Compound & Symmetry & Method & Result \\
\hline
PtRhV4 & F-43m & TM & formation energy -0.24 eV/atom \\
Pt2GeSn & Pmmn & OFR2 & DOS within ~0.4 eV of EF 0.402 states/eV per atom \\